First-principles data

## InAlBi2 in I-42d, (110) slab, t_film = 4.6 Å
sX-LDA results
calculated bandgap energy: 1.04 eV

## PtBi2 in Pnnm, (001) slab, t_film = 10.4 Å
HISS+SOC results
calculated bandgap energy: 0.00 eV
experiment: bulk PtBi2 (phase not stated): band gap = 0 eV (a metal, no gap)

## AuIn2Sn2Sb in R-3m
HSEsol results
calculated bandgap energy: 0.00 eV

## La2GeI2 in P-3m1
HSE06+D3(BJ) results
calculated bandgap energy: 0.67 eV

## CsRbNa2Cd2O4 in C2
DFT-HSE06 results
calculated bandgap energy: 2.56 eV

## PtCu2Al in C2/m, (010) surface, 8.3 Å film
DFT-HSE06 results
calculated bandgap energy: 0.00 eV

## Hf2MnRh in P4/mmm, (110) slab, t_film = 4.5 Å
DFT-HSE06 results
calculated bandgap energy: 0.00 eV

## Zn4SSe3 in P3m1, (11-20) slab, t_film = 7.9 Å
HISS results
calculated bandgap energy: 3.72 eV

## Mo4AlS8 in I-4m2, (001) surface, 4.8 Å film
PBEsol+DMFT results
calculated bandgap energy: 0.00 eV

## MnNi2Al3, slab cut parallel to the (110) plane, ~8 Å thick, outermost Al replaced by In
HSEsol results
calculated bandgap energy: 0.00 eV

## Mg6AuBi2 in P-62m, (10-10) slab, t_film = 19.8 Å
HISS results
calculated bandgap energy: 0.00 eV

## Ti6RuFe in I4/mmm
DFT-HSE06 results
calculated bandgap energy: 0.00 eV